GaAlP2 [I-42d] | PET-OMat-S+D3(BJ) (machine-learned potential) | cell volume per atom: 20.2 Å³/atom
Rh2ZnGe [Fm-3m, cubic] | rev-vdW-DF2 | cell volume per atom: 13.7 Å³/atom
SnTe3 [P4/mmm, tetragonal] | DFT (PBEsol) | cell volume per atom: 31.2 Å³/atom
MgAgSn [P6_3/mmc, hexagonal] | rev-vdW-DF2 | cell volume per atom: 22.2 Å³/atom